Relaxed structures from a DFT study of Hf on Si's site near the interface of Hf0.5Zr0.5O2/SiO2 on Si(001)

They can include metastable forms and reference structures, such as a clean host or a free molecule. Learned potentials proposed many of the starting structures, and made any amorphous part.

A periodic cell (H8Hf35O260Si243Zr32, charge -1, net moment 1 μB), relaxed in HSE06:
578
Lattice="10.8885 10.8885 0 -10.8885 10.8885 0 1.0861 -0.355 38.0228" pbc="T T T"
O -2.56 8.106 0.226
O -8.029 13.607 0.174
O 2.86 13.608 0.171
O -2.56 18.995 0.224
Si -1.417 9.259 0.263
Si -6.853 14.731 0.294
Si 4.037 14.732 0.291
Si -1.417 20.148 0.262
Si 1.6 1.718 0.427
Si 2.018 7.05 0.371
Si -6.772 9.385 0.438
Si 4.118 9.388 0.438
Si 1.601 12.608 0.426
Si 2.016 17.937 0.374
Si -3.676 6.963 0.504
Si -3.677 17.853 0.503
Si -1.702 3.568 0.625
Si -3.376 12.678 0.584
Si 7.513 12.678 0.579
Si -1.702 14.457 0.626
Si 0.255 8.143 1.548
Si 0.254 19.033 1.548
Si -8.051 10.938 1.633
Si 2.838 10.94 1.633
Si 3.033 5.458 1.721
Si -2.396 10.899 1.719
Si 8.492 10.9 1.717
Si -5.209 13.666 1.669
Si 5.681 13.666 1.666
Si 3.034 16.345 1.721
Si -2.568 5.38 1.812
Si -5.243 8.187 1.756
Si 5.646 8.188 1.755
Si -2.569 16.269 1.811
Si 0.109 2.757 1.863
Si 0.11 13.645 1.863
Si -1.09 6.792 3.001
Si -9.353 9.529 3.005
Si 1.536 9.529 3.004
Si -6.608 12.264 2.988
Si 4.281 12.266 2.987
Si -1.091 17.681 3.001
Si 1.568 4.156 3.072
Si -6.54 6.796 3.132
Si 4.349 6.797 3.13
Si -3.844 9.568 3.053
Si 7.045 9.568 3.052
Si 1.569 15.044 3.073
Si -1.098 1.288 3.197
Si -3.956 4.104 3.166
Si -1.097 12.176 3.198
Si -3.957 14.994 3.166
Si -2.531 2.705 4.443
Si 0.224 5.487 4.446
Si -7.968 8.188 4.391
Si -2.471 8.163 4.376
Si 2.922 8.189 4.39
Si -5.247 10.914 4.39
Si 5.642 10.914 4.389
Si -7.951 13.628 4.384
Si -2.53 13.594 4.442
Si 2.938 13.628 4.384
Si 0.223 16.376 4.445
Si -2.472 19.052 4.375
Si -5.237 5.465 4.543
Si -10.623 10.834 4.5
Si 0.267 10.834 4.5
Si -5.237 16.356 4.542
Si -1.146 4.09 5.777
Si 4.261 4.082 5.809
Si -3.821 6.835 5.808
Si 1.579 6.844 5.785
Si -6.593 9.543 5.765
Si -1.141 9.497 5.801
Si 4.296 9.543 5.764
Si -9.274 12.26 5.791
Si -3.897 12.252 5.786
Si 1.616 12.259 5.792
Si 6.991 12.25 5.787
Si -1.147 14.98 5.776
Si 4.26 14.969 5.81
Si -3.822 17.725 5.807
Si 1.577 17.732 5.786
Si -1.143 20.385 5.801
Si 0.224 2.729 7.137
Si 2.921 5.475 7.142
Si -5.216 8.193 7.142
Si 5.673 8.194 7.142
Si -2.514 10.888 7.119
Si 8.374 10.886 7.12
Si -5.24 13.621 7.145
Si 0.224 13.618 7.136
Si 5.647 13.617 7.146
Si 2.919 16.362 7.143
Si -2.485 5.449 7.169
Si 0.219 8.159 7.17
Si -7.926 10.908 7.164
Si 2.964 10.907 7.164
Si -2.486 16.339 7.168
Si 0.216 19.047 7.171
Si -1.162 1.363 8.481
Si -3.878 4.082 8.502
Si 1.571 4.118 8.495
Si -6.582 6.812 8.495
Si -1.132 6.808 8.541
Si 4.307 6.814 8.497
Si -9.307 9.531 8.502
Si 1.585 9.531 8.502
Si 7.038 9.549 8.509
Si -3.85 9.55 8.506
Si -6.564 12.272 8.527
Si -1.162 12.254 8.48
Si 4.323 12.269 8.532
Si -3.878 14.975 8.502
Si 1.569 15.005 8.497
Si -1.136 17.698 8.543
Si 2.966 2.792 9.842
Si 0.182 10.872 9.83
Si 11.069 10.871 9.834
Si 2.961 13.676 9.845
Si -5.229 5.447 9.865
Si 0.222 5.445 9.893
Si 5.662 5.454 9.869
Si -7.924 8.186 9.862
Si -2.509 8.18 9.882
Si 2.967 8.186 9.867
Si 8.378 8.181 9.887
Si -5.181 10.921 9.873
Si 5.706 10.916 9.879
Si -2.528 13.603 9.86
Si 8.36 13.598 9.862
Si 0.218 16.334 9.893
Si 1.573 1.386 11.074
Si 1.569 12.27 11.08
Si -1.192 4.088 11.204
Si -3.886 6.817 11.221
Si 1.6 6.825 11.224
Si 7 6.824 11.233
Si -6.519 9.541 11.198
Si 4.37 9.539 11.21
Si -1.196 14.981 11.208
Si 1.598 17.714 11.22
Si 4.329 4.115 11.277
Si -1.168 9.543 11.265
Si 9.719 9.542 11.273
Si -3.851 12.257 11.293
Si 7.038 12.251 11.297
Si 4.328 14.997 11.277
Si 0.188 2.659 12.438
Si -7.903 10.986 12.4
Si 2.979 10.98 12.409
Si 0.178 13.544 12.44
Si -2.541 5.465 12.583
Si 2.983 5.528 12.617
Si -5.19 8.187 12.628
Si 0.233 8.18 12.581
Si -2.54 16.363 12.593
Si 2.976 16.41 12.608
Si 0.238 19.067 12.584
Si 5.699 8.19 12.652
Si -2.543 10.857 12.696
Si 8.345 10.854 12.708
Si -5.196 13.636 12.667
Si 5.687 13.624 12.669
Si 1.546 4.05 13.708
Si -9.2 9.617 13.74
Si 1.677 9.613 13.747
Si 1.543 14.931 13.704
Si -1.145 6.823 13.931
Si -6.597 12.22 13.928
Si -1.103 12.22 13.939
Si 4.288 12.208 13.94
Si 9.802 12.217 13.933
Si -1.134 17.712 13.944
Si -6.62 6.933 14.041
Si -3.874 15.033 14.049
Si 7.021 15.015 14.04
Si 4.265 6.938 14.068
Si -3.863 9.483 14.144
Si 7.027 9.486 14.173
Si 2.638 2.537 15.079
Si 0.059 5.187 15.064
Si 2.627 13.413 15.078
Si 0.063 16.062 15.071
Si 0.585 0.195 15.163
Si -2.151 2.968 15.2
Si -7.573 8.801 15.203
Si 3.283 8.793 15.234
Si -5.761 10.421 15.215
Si 5.111 10.41 15.244
Si 0.564 11.078 15.164
Si -2.167 13.865 15.207
Si -5.028 5.782 15.32
Si 5.868 5.801 15.353
Si -2.63 7.853 15.471
Si 8.285 7.859 15.497
O 1.582 1.408 15.603
O 1.566 12.288 15.597
O -1.035 4.091 15.655
O -1.031 14.966 15.669
O -3.813 6.775 15.76
O 7.1 6.782 15.772
H 0.874 16.673 16.145
H 0.847 5.807 16.15
O 3.059 3.355 16.413
O 3.034 14.226 16.42
O -2.741 13.121 16.543
O 8.201 13.092 16.539
O 0.316 10.257 16.557
H -5.484 10.84 16.618
H 5.389 10.846 16.641
O 0.351 21.14 16.556
O -8.324 8.708 16.682
O 2.491 8.681 16.691
O 5.111 16.339 16.726
O 5.143 5.494 16.775
O -1.968 8.113 16.954
O -1.924 18.983 16.981
Si 1.293 9.394 17.549
Si 1.343 20.278 17.529
O 6.502 14.501 17.846
O -4.371 14.567 17.944
O -0.797 16.791 17.936
Si 2.619 3.415 17.973
O -0.81 5.962 17.995
Si -3.046 13.653 18.042
Si 7.881 13.669 18.021
Si 2.599 14.282 17.979
O 1.097 4.012 18.103
O 1.08 14.876 18.133
Si 5.326 15.57 18.125
Si 5.331 4.746 18.189
Si -1.092 7.543 18.212
O 0.338 8.292 18.24
Si -1.004 18.377 18.193
O 0.432 19.117 18.178
O -1.641 3.543 18.477
O -1.668 14.379 18.534
O 3.85 4.25 18.635
O -8.155 12.82 18.579
O 2.685 12.809 18.598
O 3.844 15.114 18.627
Si -0.358 4.544 18.658
O -8.904 10.304 18.693
O 1.953 10.312 18.692
Si -0.382 15.396 18.664
O -3.506 12.461 19.005
O 7.464 12.522 19.044
O -4.945 5.59 19.309
O 5.906 5.668 19.393
Si -8.764 11.685 19.541
O -1.883 7.776 19.633
Si 2.054 11.679 19.552
O -1.669 18.56 19.668
O 0.642 1.353 19.913
O 0.546 12.191 19.898
O -4.27 10.119 19.993
O 6.741 10.182 19.986
O -0.178 4.782 20.232
O -0.247 15.687 20.233
Si -3.4 11.473 20.275
Si 7.602 11.512 20.288
O -1.797 11.205 20.409
O 9.207 11.253 20.404
O 4.053 8.48 20.608
Si -4.538 5.235 20.841
O -7.903 11.463 20.878
O 2.901 11.518 20.903
Si 6.135 5.351 20.964
Si -0.431 1.104 21.069
O -3.093 4.588 21.128
Si -0.534 11.956 21.053
Si -1.734 8.046 21.235
Hf 5.791 8.975 21.226
O 3.115 5.532 21.336
Hf -4.951 8.837 21.322
Si -1.675 18.814 21.268
O -5.634 14.952 21.443
O -3.208 15.984 21.401
O -4.565 6.706 21.529
O 5.235 15.106 21.463
O -0.619 9.059 21.615
O -3.838 12.112 21.681
O 7.165 12.113 21.712
O 3.165 16.673 21.717
Zr -1.181 4.524 21.85
O 5.685 6.687 21.796
O 7.681 8.201 21.79
O -0.76 19.982 21.779
O -0.828 2.462 21.926
O -6.795 8.249 21.871
O -0.929 13.342 21.873
Zr -1.195 15.408 21.887
Hf 3.243 7.358 22.026
O -3.091 8.598 22.044
Si 3.793 4.305 22.094
O -1.586 6.642 22.086
O 1.398 7.723 22.121
O 1.487 18.657 22.134
O 2.806 3.051 22.194
O 2.84 14.053 22.227
Si 3.846 15.295 22.234
O 0.242 0.353 22.34
O 0.123 11.22 22.342
O -1.349 17.529 22.261
Si 2.948 18.123 22.389
O -5.518 10.277 22.626
O 5.27 10.39 22.605
Hf -7.776 11.92 22.814
Hf 3.184 11.866 22.824
Zr 0.682 9.237 23.119
O 0.379 4.811 23.19
O 0.371 15.632 23.152
Zr 0.634 20.16 23.167
O 2.635 9.882 23.253
O -8.328 9.968 23.332
Zr -3.378 17.482 23.266
Zr -3.326 6.68 23.37
Hf -4.331 11.746 23.579
Hf 6.571 11.8 23.572
O -6.034 12.813 23.638
O 4.876 12.876 23.639
O 3.762 4.701 23.732
O 1.598 1.834 23.843
O 1.61 12.67 23.766
O -4.436 5.05 23.869
O 3.821 15.529 23.888
O -4.46 15.874 23.896
Hf -0.446 1.606 23.968
O -2.046 4.932 23.969
Hf -0.463 12.45 23.955
O -2.501 12.857 24.041
O -2.056 15.715 23.964
O -5.055 7.626 24.095
O 8.409 12.942 24.051
O 3.282 18.139 24.059
Hf 1.851 3.862 24.213
O 3.432 7.3 24.194
O 5.961 7.611 24.24
Zr -6.492 9.214 24.189
Hf 1.844 14.69 24.2
Zr 4.537 9.208 24.301
O 0.584 7.858 24.706
Zr -0.507 16.945 24.701
O 0.541 18.759 24.708
Zr -0.454 6.062 24.783
O -2.183 7.482 24.834
O -0.287 10.666 24.783
O 10.598 10.681 24.77
O -2.228 18.287 24.784
O -4.659 10.158 24.938
O 6.388 10.2 24.875
Hf 4.999 5.937 25.003
Hf 5.011 16.831 25.031
O -7.187 11.187 25.143
O 3.718 11.218 25.137
Zr -3.409 14.503 25.078
Zr 7.506 14.553 25.073
O 0.092 3.108 25.313
O 0.112 13.945 25.287
O 1.347 16.39 25.432
O 1.388 5.51 25.491
O -4.331 12.564 25.581
O 6.567 12.611 25.58
Zr -6.367 13.081 25.792
Zr 4.531 13.113 25.772
O 2.707 3.053 25.941
O 2.695 13.925 25.942
Hf 2.193 7.357 26.023
O -5.348 14.889 25.97
O 5.572 14.943 25.985
Hf 2.102 18.203 26.042
O -7.211 8.752 26.092
O 3.732 8.799 26.23
O 6.676 6.243 26.407
O -4.202 6.289 26.375
O 3.757 6.018 26.576
O 8.639 9.746 26.573
O -2.271 9.762 26.59
O -1.118 16.897 26.609
O 3.717 16.932 26.551
O -1.12 6.011 26.654
Hf 8.279 7.55 26.782
Hf -2.599 7.595 26.838
Hf -0.355 10.462 26.823
Hf 10.531 10.462 26.822
Zr -4.063 10.646 26.806
Zr 6.866 10.654 26.79
O 1.466 0.796 26.922
O 1.26 9.144 26.927
O 1.447 11.689 26.922
O 1.249 20.021 26.925
O -2.916 3.767 26.98
Zr -7.878 10.459 26.978
Zr 3.023 10.5 27.008
O -2.938 14.627 26.984
O -0.953 1.485 27.119
O -0.962 12.372 27.125
Hf 0.921 2.737 27.196
Hf 0.907 13.619 27.191
O -6.196 11.772 27.416
O 4.704 11.819 27.409
O -4.374 8.812 27.629
O 6.519 8.829 27.604
Zr 6.479 15.828 27.945
Zr -4.417 15.816 27.954
O 1.906 6.91 28.105
O -0.941 7.918 28.108
O 1.847 17.751 28.089
O -0.941 18.795 28.083
O -3.629 12.028 28.243
O 7.278 12.031 28.231
O -0.516 14.816 28.249
O -0.508 3.931 28.264
O 2.226 3.78 28.39
O 2.228 14.655 28.385
Zr 3.328 5.501 28.548
Hf -2.031 13.401 28.458
Hf 8.867 13.409 28.452
O -5.994 14.535 28.525
O 4.897 14.563 28.512
Zr 3.327 16.37 28.544
O -2.884 6.179 28.609
O -2.87 17.044 28.599
Hf -0.949 5.873 28.81
Hf -0.94 16.763 28.782
O -5.713 6.416 28.901
O 5.185 6.416 28.925
O -0.288 10.337 28.923
O 10.597 10.335 28.919
Zr 0.807 8.52 29.038
O -8.137 9.685 28.956
O 2.732 9.74 28.982
Zr 0.788 19.401 29.037
Zr 5.596 12.779 29.25
Zr -5.295 12.772 29.27
O 0.907 1.867 29.444
Hf 5.767 8.346 29.435
Hf -5.124 8.337 29.459
O 0.898 12.76 29.452
O -3.612 14.341 29.495
O 7.279 14.35 29.479
O -5.504 10.452 29.712
O 5.393 10.474 29.693
O -7.165 12.379 29.976
O 3.731 12.401 29.97
O 0.17 6.929 30.188
O 0.153 17.825 30.189
Hf 2.354 2.965 30.27
O -1.654 12.748 30.345
O 9.239 12.76 30.34
Hf 2.344 13.853 30.272
O 7.364 8.223 30.449
O 2.88 15.988 30.439
O 2.893 5.088 30.451
O -3.524 8.214 30.466
Hf -7.299 10.351 30.592
Hf 3.611 10.374 30.601
Zr -0.021 11.37 30.649
Zr 10.87 11.376 30.647
O -1.354 4.648 30.833
O -1.35 15.524 30.833
O -6.477 8.47 30.981
O 4.425 8.49 30.972
O 0.861 9.353 30.965
O 0.875 20.245 30.958
O -5.054 13.381 31.342
O 5.839 13.388 31.33
Zr -2.979 14.128 31.482
Zr 7.906 14.132 31.477
O 1.955 0.839 31.69
O 1.052 3.678 31.726
O 1.962 11.73 31.686
O 1.057 14.571 31.739
Si -0.311 4.489 32.042
Si -3.179 8.418 32.025
Si 7.705 8.422 32.01
Si -0.312 15.377 32.045
O 3.501 14.271 32.141
O 3.494 3.37 32.152
O -3.81 4.941 32.181
Hf 0.264 7.854 32.209
O -3.806 15.827 32.183
Hf 0.262 18.745 32.206
O 2.399 7.21 32.331
O -1.722 7.853 32.284
O 2.395 18.099 32.34
O -1.724 18.755 32.275
O -3.417 9.964 32.407
O 7.462 9.968 32.396
O -1.006 11.008 32.38
O 9.876 11.007 32.369
Zr 2.508 5.179 32.538
Zr 2.505 16.07 32.541
Si -6.07 13.481 32.607
Si 4.822 13.488 32.596
O 0.341 5.805 32.696
O -3.08 12.605 32.734
O 7.807 12.607 32.726
O 0.336 16.699 32.694
O 6.514 7.606 32.847
O -7.671 9.838 32.78
O 3.222 9.841 32.783
O -4.375 7.606 32.86
O 4.748 5.962 33.046
Hf -6.827 7.954 33.029
Hf 4.065 7.954 33.018
Si -2.476 11.145 33.02
Si 8.406 11.145 33.012
O -6.637 12.008 33.004
O 4.254 12.012 32.986
Si -8.143 11.358 33.077
Si 2.747 11.361 33.076
O 4.746 16.851 33.052
O -1.096 3.588 33.175
Si -4.499 5.957 33.194
Si 6.391 5.958 33.189
O -1.094 14.477 33.181
O -5.468 14.201 33.944
O 5.422 14.2 33.938
O 0.302 8.702 34.011
O 0.298 19.592 34.01
O 1.927 0.775 34.403
O 1.93 11.669 34.401
O 2.444 5.23 34.502
O 2.438 16.119 34.504
O -3.688 5.848 34.608
O -2.629 10.961 34.645
O 8.255 10.961 34.636
O -3.691 16.743 34.605
Si -0.888 3.435 34.825
Si -0.889 14.325 34.83
O 3.427 7.644 34.892
O 3.422 18.531 34.9
O 0.632 2.877 35.19
O 0.632 13.768 35.193
O -1.614 7.456 35.349
O -1.618 18.348 35.348
O 3.489 2.527 35.442
O -1.249 4.901 35.391
Si -0.122 8.137 35.447
O -2.077 13.392 35.362
O 3.49 13.418 35.438
O 8.811 13.39 35.355
O -1.252 15.793 35.393
Si -0.126 19.027 35.446
Si 1.963 1.939 35.539
Si 2.463 6.485 35.518
Si 1.964 12.83 35.538
Si -5.777 13.68 35.467
Si 5.113 13.682 35.463
Si 2.456 17.372 35.522
Si -2.392 6.056 35.571
Si 7.819 12.137 35.65
O -4.679 12.469 35.618
O 6.21 12.469 35.613
Si -2.395 16.948 35.57
Si -3.069 12.138 35.655
O 0.957 6.999 35.83
O 0.951 17.888 35.831
O -0.079 9.219 36.693
O -5.452 14.683 36.716
O 5.438 14.683 36.713
O -0.081 20.11 36.692
O 1.882 1.246 37.004
O 2.897 5.919 36.984
O 1.885 12.135 37.002
O 2.889 16.805 36.987
O -3.011 5.998 37.073
O -3.015 16.89 37.072
O -2.735 11.686 37.162
O 8.155 11.686 37.156
H -0.134 3.643 37.321
H -5.039 9.605 37.253
H 5.851 9.609 37.253
H -0.136 14.529 37.322
O -6.771 7.902 37.989
O 4.118 7.906 37.989
